Computed values

HSE06 gives an O vacancy with an extra NH near the interface between amorphous InGaZnO4 and its amorphous SiO2 overlayer (structural model 2) (5.7 Å into the amorphous SiO2 from interface 1) (remark: one site in one model; shallow levels aren't counted) a q for E_VBM ≤ EF ≤ E_CBM in a-InGaZnO4 of 0.00 e.

r2SCAN gives oxygen vacancy near the a-Al2O3/a-InGaZnO4 interface (1.4 Å into the amorphous Al2O3 from interface 2) (remark: one site in one model; shallow levels aren't counted; a nearby site is lower; a lower state of another sort isn't counted; a lower structure may be missing) a q for E_VBM ≤ EF ≤ E_CBM in a-InGaZnO4 of 2 e.

HISS predicts that oxygen vacancy near the a-HfO2/a-InGaZnO4 interface (3.7 Å into the amorphous HfO2 from interface 1, at a site bonded to 4 Hf) (remark: one site in one model; shallow levels aren't counted; a lower structure may be missing) has a q for E_VBM ≤ EF ≤ E_CBM in a-InGaZnO4 of 2 e.